Simulation summary

[LC-ωPBE-D3(BJ)/SMD//B3LYP-D4] scission by aqueous OH⁻ of the W–N bond in a WO2(OH)-NHWO2OH cluster modeling the oxidized surface of tungsten nitride, microsolvated by 3 additional H2O, c(etchant) = 1 mol/L, bond hydrolysis (remark: this method missed its lab check; the metal has fewer neighbors than in many solids, so may react far more easily than its film; the metal may hold too few waters; ωB97M-V's barriers on metals are below measured ones; forms with a further bridge, which can be much lower, were left out): activation free energy at 25 °C (largest rise from the reactants or any earlier minimum) = 14.2 kJ mol⁻¹, log10 k (Eyring, per bond, k in s⁻¹, 25 °C, 1 M etchant) = 10.3
[LC-ωPBE-D3(BJ)/SMD//B3LYP-D4] scission by aqueous HF2⁻ of the Ti–N bond in a TiF3-NH2 cluster modeling the oxidized surface of titanium nitride, 3 additional explicit water molecules, 1 M etchant, alternative to the lowest pathway found, incoming group binds to the metal first (remark: this method missed its lab check; the metal has fewer neighbors than in many solids, so may react far more easily than its film; the metal may hold too few waters; ωB97M-V's barriers on metals are below measured ones): activation free energy at 25 °C (largest rise from the reactants or any earlier minimum) = 59.3 kJ mol⁻¹
[PBE0-D3(BJ)/SMD//B3LYP-D4] the aqueous cleavage of the Al-N bond of Al(NH2)2(NH3)-NHAl(NH2)2(NH3) (a cluster model of AlN) by OH⁻, 3 further explicit waters, etchant at 1 mol/L, hydrolysis (remark: this method missed its lab check; a structure keeps a stray imaginary mode; the metal has fewer neighbors than in many solids, so may react far more easily than its film; the metal may hold too few waters; ωB97M-V's barriers on metals are below measured ones; forms with a further bridge, which can be much lower, were left out): activation free energy at 25 °C (largest rise from the reactants or any earlier minimum) = 34.2 kJ mol⁻¹, log10 k (Eyring, per bond, k in s⁻¹, 25 °C, 1 M etchant) = 6.8
[DLPNO-CCSD(T)/CBS//B3LYP-D4 plus ωB97M-V/SMD solvation] the aqueous cleavage of the Si-O bond of Si(OSiH3)(OH)2-OSiH3 (a cluster model of SiO2) by H2O2 (keeping its O-O bond), 3 further explicit waters, etchant at 1 mol/L, an alternative to the lowest path found, associative path (remark: this method missed its lab check): activation free energy at 25 °C (largest rise from the reactants or any earlier minimum) = 94.8 kJ mol⁻¹
[ωB97M-V/C-PCM//B3LYP-D4] aqueous cleavage of the Si-C bond of SiF3-CH=CH2 (a cluster model of a low-k film, as made or after a plasma) by acid hydrolysis with H3O⁺, with 3 extra explicit water molecules and 1 M etchant, via an associative route other than the lowest route identified (remark: this method missed its lab check; probably too high, as the hydronium must stay beside the bond): activation free energy at 25 °C (largest rise from the reactants or any earlier minimum) = 164.0 kJ mol⁻¹
[LC-ωPBE-D3(BJ)/SMD//B3LYP-D4] the aqueous cleavage of the Si-O bond of Si(OH)3-OC2H5 (a cluster model of deposited SiO2) by H3PO4, 3 further explicit waters, etchant at 1 mol/L, associative path (remark: this method missed its lab check): activation free energy at 25 °C (largest rise from the reactants or any earlier minimum) = 59.3 kJ mol⁻¹, log10 k (Eyring, per bond, k in s⁻¹, 25 °C, 1 M etchant) = 2.4
[LC-ωPBE-D3(BJ)/SMD//B3LYP-D4] the aqueous cleavage of the Ge-Si bond of GeH(SiH3)(OH)-SiH3 (a cluster model of SiGe) by water (helped by NH3), 3 further explicit waters, etchant at 1 mol/L, an alternative to the lowest path found, direct path with no adduct (remark: this method missed its lab check; ωB97M-V's barriers for Ge and SiGe are far above those from measured etch rates): activation free energy at 25 °C (largest rise from the reactants or any earlier minimum) = 131.5 kJ mol⁻¹
[ωB97M-V/SMD//B3LYP-D4] cleavage of the Si–N bond of the silicon nitride cluster model Si(NH2)3-NH2 by H3PO4 in aqueous solution, 1 explicit waters beyond the reactants, c(etchant) = 1 mol/L, associative (remark: this method missed its lab check; ωB97M-V's Si-N barriers are far below those from measured etch rates): activation free energy at 25 °C (largest rise from the reactants or any earlier minimum) = 37.6 kJ mol⁻¹, log10 k (Eyring, per bond, k in s⁻¹, 25 °C, 1 M etchant) = 6.2
[PBE0-D3(BJ)/SMD//B3LYP-D4] Si-H scission by OH⁻ (aq., SiH(GeH3)(OH)-H cluster for SiGe), associative pathway, 3 additional explicit waters, etchant concentration 1 mol/L (remark: this method missed its lab check): activation free energy at 25 °C (largest rise from the reactants or any earlier minimum) = 59.8 kJ mol⁻¹, log10 k (Eyring, per bond, k in s⁻¹, 25 °C, 1 M etchant) = 2.3
[LC-ωPBE-D3(BJ)/SMD//B3LYP-D4] aqueous cleavage of the Si-H bond of SiH-H on an edge of a ten-atom cage cut from silicon and capped with H, as on a (100) face (a cluster model of silicon) by water (helped by H3PO4), with 3 extra water molecules treated explicitly, 1 mol L⁻¹ etchant, direct pathway involving no adduct (remark: this method missed its lab check): activation free energy at 25 °C (largest rise from the reactants or any earlier minimum) = 134.6 kJ mol⁻¹, log10 k (Eyring, per bond, k in s⁻¹, 25 °C, 1 M etchant) = -10.8
[ωB97M-V/C-PCM//B3LYP-D4] breaking of the Ga-Sb bond in a cluster model of GaSb, Ga(OH)2(H2O)-SbH2, on reaction with HBr in the aqueous phase, via initial addition of the incoming ligand to the metal, 1 M etchant as a preformed complex, 3 added explicit waters (remark: this method missed its lab check; the metal has fewer neighbors than in many solids, so may react far more easily than its film; the metal may hold too few waters; ωB97M-V's barriers on metals are below measured ones): activation free energy at 25 °C (largest rise from the reactants or any earlier minimum) = 119.5 kJ mol⁻¹, log10 k (Eyring, per bond, k in s⁻¹, 25 °C, 1 M preassociated etchant) = -8.1
[r²SCAN-D4/SMD//B3LYP-D4] aqueous cleavage of the Si-Si bond of Si(OH)3-SiH2BH3⁻ (a cluster model of boron-doped silicon) by water, +3 explicit H2O, pure H2O, direct, no adduct, not the lowest path found (remark: this method missed its lab check): activation free energy at 25 °C (largest rise from the reactants or any earlier minimum) = 151.5 kJ mol⁻¹